Calculated properties

bare hexagonal La₂O₃(0001), ordered monolayer of the sulfonic acid C12H26O3S (R-SO3H → RSO3* + H*, R = dodecyl, H* on a surface anion), 4.99 molecules per square nanometre, with 2 in the computational cell / optB88-vdW on rev-vdW-DF2 geometries (remark: not checked against measurements; includes a rearrangement of the surface) / monolayer formation energy per molecule from the uncoated substrate and the vapor (negative values favorable) -3.18 eV
Si-doped wurtzite AlN with Si on 6.25% of cation sites and charge-compensating vacancies on 2.08% of cation sites, (0001) epitaxial film, +1% biaxial strain, alloy modeled by one Al₄₄Si₃N₄₈ SQS / r2SCAN+rVV10 / in-plane film stress, averaged over the two in-plane directions (tensile > 0) 4.5 GPa
BaTiO₃ in the perovskite structure with 4 Ca and 4 Hf substituting for Ba and Ti, respectively, per 8 f.u., stress-free P1 structure, one SQS configuration, axes of the pseudocubic cell with a ≤ b ≤ c / PBEsol on r2SCAN+rVV10 geometries (remark: not checked against measurements) / average titanium Born charge along a 6.12 e / average Z*bb(Ti) 5.92 e / ⟨Z*cc⟩ of Ti 5.26 e / average hafnium Born charge along a 6.02 e / average Z*bb(Hf) 6.03 e / ⟨Z*cc⟩ of Hf 5.79 e
amorphous In-Zn oxide (In:Zn = 1:3), In atom (bonded to 4 O and 1 H; to 5 O without the defect; 2.02 Å from the defect) at an O vacancy holding one H (charge +1; as H on metal; the missing O was bonded to 1 In and 3 Zn; nearest metals Zn at 1.8 Å, In at 2.1 Å, Zn at 2.5 Å, Zn at 2.6 Å and Zn at 2.9 Å) / LAK on r2SCAN geometries (remark: such values missed their lab check, which had only other elements; a learned potential made the glass; the sign means little, as η is near 1) / C_Q(¹¹⁵In) -176 MHz
(101)-oriented alpha-cristobalite SiO₂ with a silanol number of 4.9 OH/nm2 (all single silanols), reaction O-AlMe(OH)* + H2O → O-Al(OH)2* + CH4 (co-reactant's ligand exchange; following O-H* + AlMe3 → O-AlMe2* + CH4 and then O-AlMe2* + H2O → O-AlMe(OH)* + CH4; the grafted Al is bonded to one O and one OH of the surface), A_cell = 1.63 nm² / RPBE//r2SCAN+rVV10 (remark: not checked against measurements; includes a rearrangement of the surface) / ΔE_ads of the pre-reaction complex (negative when bound) -0.74 eV
(2×1) phase of H-capped Si(001), reaction GeH3SiH3(g) + H* → GeH3* + SiH4(g) (exchange with a surface group; the molecule's Ge atom gives one of its own H atoms to the leaving group, and takes the surface's) at a surface Si atom, A_cell = 2.36 nm² / transition-state theory on HSE06-D3(BJ)//r2SCAN+rVV10 (remark: not checked against measurements) / base-10 logarithm of the forward reaction rate constant (s⁻¹) from the adsorbed complex at 800 °C 5.5 / base-10 logarithm of the forward reaction rate constant (s⁻¹) from the adsorbed complex at 1000 °C 6.7
amorphous SiOCN with 11 at.% H (Si₄₀O₄₀N₁₈C₁₀H₁₄ model), reaction Si-O + H2S → Si-SH + H-O of one molecule with one Si-O bond, Si–O scission at a site chosen as representative, 1.66 Å bond, target Si bound to 2 O, 1 N and 1 C, leaving-group O shared by 2 Si with a bridging angle of 120° / r2SCAN+rVV10 (remark: this method missed its lab check on reaction energies; the glass is a bond-switching model; the attacked bond doesn't fully break) / ΔG_rxn (25 °C, each gas at 1 bar) 2.99 eV / ΔG_rxn (400 °C, each gas at 1 bar) 3.62 eV / ΔG_rxn (900 °C, each gas at 1 bar) 4.41 eV
monoclinic hafnia, barium dopant on a hafnium site next to a titanium dopant on a hafnium site (Ba_Hf–Ti_Hf), charge -1, spin 1/2, about C1 symmetry, nucleus: Ba with 8 O at 2.37 to 3.14 Å, part of the defect, 4.39 Å from the atom with the most spin / DD-PBE0 on HSE06 geometries (remark: this charge is never the stable one) / quadrupole coupling constant eQV_zz/h of ¹³⁷Ba -116 MHz / local spin population from Voronoi analysis 0.012 electrons
clean c(4×4)β surface of AlAs(001), reaction HCl(g) → Cl* + H* (dissociative adsorption) at the two atoms of one dimer (bare As and bare As), central dimer of the block, 1.28 nm² supercell / HSE06-D3(BJ)//r2SCAN+rVV10 (remark: r2SCAN+rVV10 missed its lab check on barriers) / ΔE‡ relative to the adsorbed reactants 0.97 eV / energy of the activated complex with the isolated reactants taken as zero 0.73 eV / energy barrier in the reverse direction 0.20 eV / overall Ea (max. rise from any state to a later state) 0.97 eV
amorphous indium-gallium oxide (1:2 In:Ga), O atom (bonded to 2 In and 1 Ga; 3.49 Å from the defect) at an O vacancy holding two H (charge 0; as two H on metals; the missing O was bonded to 2 Ga; nearest metals Ga at 1.7 Å, Ga at 1.9 Å, Ga at 2.6 Å, In at 3.4 Å and In at 3.5 Å) / DFT (r2SCAN) (remark: such values missed their lab check; a learned potential made the glass; includes a lasting rearrangement of the glass) / NQCC C_Q for ¹⁷O 3.74 MHz / quadrupolar asymmetry parameter ηQ 0.26
(0001) surface of β-Si₃N₄ covered with NH₂ (6.0 nm⁻²) and NH (6.0 nm⁻²), reaction N-SiH2(NHtBu)* + H → N-SiH2* + tBuNH2 (ligand's removal by a hydrogen atom; following N-H* + SiH2(NHtBu)2 → N-SiH2(NHtBu)* + tBuNH2; the grafted Si is bonded to one NH of the surface), A_cell = 1.50 nm² / HSE06-D3(BJ)//r2SCAN+rVV10 with a ωB97M-V cluster correction (remark: not checked against measurements; no other adsorption site was searched) / ΔE_ads of the pre-reaction complex (negative when bound) 0.05 eV
α-quartz germania, nitrogen dopant on an oxygen site next to a phosphorus dopant on a germanium site (N_O–P_Ge), charge 0, atom: N with 1 P at 1.54 Å and 1 Ge at 1.76 Å, part of the defect / r2SCAN ΔSCF (remark: such values missed their lab check) / N 1s core-level binding energy shift relative to substitutional N on the O site in charge state -1 1.36 eV / initial-state N 1s binding-energy shift with respect to the N_O defect with charge -1 0.86 eV / final-state contribution to the N 1s core-level shift relative to N on the O site in charge state -1 0.50 eV
SiH₃CH₃* ⟶ SiH₂CH₃* + H* on a 20.2 nm⁻² Rh-precovered, Si-terminated RhSi(011) surface (MnP type, b < a < c), slab cell with a surface area of 1.58 nm² / optB88-vdW//rev-vdW-DF2 (remark: the same calculation in rev-vdW-DF2 missed its lab check on clean surfaces' barriers; the saddle has no imaginary mode on a rigid slab; the saddle is mainly another motion than the bond's breaking; further bonds break past the saddle) / reverse activation barrier from the separately adsorbed products 1.98 eV / transition-state energy relative to the gas-phase reactant -1.10 eV
ScAl [Pm-3m], Os on Al's site, rich limits set by the pure elements or spontaneous vacancies, ignoring other compounds / RPBE on r2SCAN geometries (remark: not checked against measurements) / dissolution energy of Os from bulk Os (Sc-rich) -1.33 eV / dissolution energy of Os from bulk Os (Al-rich) -0.46 eV
transition state 3 of the SiF₃-OSiH₃ + HF₂⁻ reaction in water (Si–O scission pathway, cluster model of SiO₂), 4 further explicit waters, etchant at 1 mol/L, associative path; at this point: Si-O breaks / ωB97M-V/SMD//B3LYP-D4 / Wiberg bond index of the Si–O bond to the leaving group 0.04 / IAO partial charge of the central Si 2.08 e / leaving-oxygen IAO charge -0.90 e
the gas-phase dissociation TeMe(NiPr2)⁻ (in loosely held pieces) → Te(NiPr2) + CH3⁻ / ωB97M-V//ωB97X-D3(BJ) (remark: not checked against measurements) / 0 K dissociation energy 2.39 eV
bare Mo(110) surface, band of the torsion of CH3 bonded to three Mo (mixed with the rock of CH3 bonded to three Mo; one mode per cell) at the reacting site after the step AlMe3 → AlMe2* + Me*, 1.1 nm² per periodic cell / r2SCAN+rVV10 (remark: not checked against measurements; the product may have lower forms) / out-of-plane IR intensity per cell 0.0 km/mol
pristine Ti(0001), ordered monolayer of the carboxylic acid C9H18O2 (R-COOH → RCOO* + ½ H2, R = octyl), 4.49 molecules per square nanometre, with 1 in the computational cell / rev-vdW-DF2 (remark: this kind of calculation missed its lab check; r2SCAN+rVV10's magnetism here may be an artefact; such tilts were far too large; a carboxylate has bent over, and binds through its carbon too; without spin, though the layer may be magnetic) / cant angle of the chains from the surface normal 39 degrees
a 5-atom Nb cluster on TiN(111), with a full layer of O in the places of the next N, lowest form found, unreacted with the surface / DFT (PBEsol) (remark: the same calculation in r2SCAN+rVV10 missed its lab check; a larger cell may hold a lower, longer shape; rests on an intact structure that is metastable against reacting with the surface; an idealized termination) / reaction energy for cluster(N) → cluster(N−1) + isolated adatom, all adsorbed -0.63 eV
tantalum diboride [P6/mmm, No. 191], C trapped at a vacancy of Ta, C adjacent to 3 B, with B of the host shifted off the regular lattice sites / DFT (r2SCAN) (remark: the real crystal is probably full of vacancies, unlike this ideal one) / smallest ħω of the three localized C modes in a rigid host lattice 66 meV / C vibrational energy ħω (middle of three modes, frozen host lattice) 72 meV / vibrational quantum hν of C in a rigid host (stiffest of three modes) 135 meV
surface reaction SiH₂OCH(CH₃)₂_ads → SiHOCH(CH₃)₂_ads + H_ads on Ti₅Si₃(0001), Si/Ti termination / harmonic transition-state theory on r2SCAN+rVV10//rev-vdW-DF2 (remark: the same calculation in rev-vdW-DF2 missed its lab check on barriers; run without spin, with rev-vdW-DF2's change with spin added; the program warned about an electronic state; the barrier may be too low, as DFT didn't follow the whole path) / log10 k_fwd (s⁻¹) at 200 °C 6.0 / log10 k_fwd (s⁻¹) at 300 °C 7.3 / log10 k_fwd (s⁻¹) at 400 °C 8.1 / log10 kb (s⁻¹ per site, unit coverages) at 300 °C 0.2
Si-Si bond oxidation by H₂O₂ with F⁻ ions in aqueous solution, Si(SiH₃)₃-SiH₃ cluster model of silicon, 3 more explicit waters, c(etchant) = 1 mol/L, etchant preassembled, oxidation in multiple steps / PBE0-D3(BJ)/SMD//B3LYP-D4 (remark: this method missed its lab check) / effective activation Gibbs energy at 25 °C (maximum rise above the lowest preceding minimum, reactants included) 88.2 kJ mol⁻¹ / log10 of the reaction rate per bond in 1/s from the Eyring equation at 25 °C with the preassociated etchant complex at 1 M -2.7
In-site-doped InSb (F-43m) with 4.5×10²⁰ Sn atoms per cm³ (3.12% of that sublattice), periodically arranged neutral impurities, cell dimensions from r2SCAN+rVV10 for the undoped crystal, no spin-orbit interaction / DFT (r2SCAN) (remark: the same calculation in HSE06 missed its lab check; the sampled k-points may miss some valleys) / optical gap widening in a charged cell of the undoped host with as many extra electrons and a uniform positive background 1.009 eV / m*_opt (undoped host + jellium, same electron concentration) 0.180 m_0 / unscreened Drude plasma energy with the dopants replaced by jellium at the same free-electron density 1.86 eV
O migration at Ru(10-10) (toward the bulk), adsorbed oxygen at 14.4 atoms per nm² (10 per cell), only the most loosely bound atom below the surface, moving from its most favorable site at most 2.15 Å deep to the most favorable one between 2.15 and 4.3 Å deep / r2SCAN+rVV10 on rescaled rev-vdW-DF2 geometries (remark: not checked against measurements) / overall electronic energy barrier (w/o ZPVE) 2.32 eV
ordered Ge₀.₂₅Si₀.₇₅ [P-4m2, No. 115], zinc dopant on a germanium site (Zn_Ge), chemically ordered alloy / DD-RSH-CAM (remark: may be too deep; a charge may not be stable; this method missed its lab check) / (−/2−) charge transition level below the CBM 0.22 eV
the gas-phase ligand exchange GeH4 + Al(CH3)2Cl → GeH3Cl + AlH(CH3)2 / ωB97M-V//ωB97X-D3(BJ) / Eckart tunnelling correction κ for the highest-energy TS at 100 °C 1 / Eckart tunnelling correction κ for the highest-energy TS at 200 °C 1 / Eckart tunnelling correction κ for the highest-energy TS at 300 °C 1 / Eckart tunnelling correction κ for the highest-energy TS at 400 °C 1
the reaction SiH3CH3* → CH3* + SiH3* on Si-terminated Mo3Si(110) precovered with 17.7 F per nm², 1.35 nm² cell / rev-vdW-DF2 (remark: this method missed its lab check on clean surfaces' barriers; the surface itself rearranges; the layer rearranges into a higher form than its reference, and a lower one may exist; only an estimate, as no saddle converged; it binds differently on the clean surface) / TS energy shift, covered minus clean surface, gas-referenced 4.55 eV
amorphous In-Zn oxide (In:Zn = 5:1), In atom (bonded to 5 O at 2.02 to 2.31 Å), defect-free, quenched sample 7 / LAK on r2SCAN geometries (remark: such values missed their lab check, which had only other elements; a learned potential made the glass) / C_Q(¹¹⁵In) -172 MHz
F-43m phase of GaSb with Si-for-Sb substitution at 6.25% of the Sb positions (doping level 1.1×10²¹ cm⁻³), periodically arranged neutral impurities, cell dimensions from r2SCAN+rVV10 for the undoped crystal, no spin-orbit interaction / HSE06 on r2SCAN geometries (remark: this method missed its lab check) / calculated doping-induced band gap change between the host-like band edges -0.031 eV
Hf [P63/mmc], interstitial Rh / PBEsol on r2SCAN geometries (remark: not checked against measurements) / solution energy of Rh relative to bulk Rh 1.22 eV
amorphous LaAlO3, reaction Al-O + H2S → Al-SH + H-O of one molecule with one Al-O bond, at one 1.73 Å bond picked for a low transition state, with the attacked Al bonded to 4 O, and the leaving O to 2 Al and 1 La at angles of 114° and 138° to the bond / PBE0-D3(BJ) on r2SCAN+rVV10 geometries (remark: barely checked against measurements; a learned potential made the glass; other bonds change too; probably about 0.2 eV too low, to judge by coupled cluster on molecules; the search is unsure in glasses with a metal; the attacked bond doesn't fully break) / barrier height from the molecule's lowest-energy configuration adjacent to the bond 0.04 eV
α-Al2O3 [R-3c], Ge on Al's site next to La on Al's site, charge +2, spin 1/2, about C1 symmetry, nucleus: O with 4 Al at 1.86 to 1.98 Å, 2.57 Å from the atom with the most spin / r2SCAN on HSE06 geometries (remark: in a test radical the isotropic part was over 25% off the all-electron value) / isotropic hyperfine parameter a for ¹⁷O -5.37 MHz / ¹⁷O anisotropic HFCC A_aniso (A∥ = A_iso + 2A_aniso) -6.69 MHz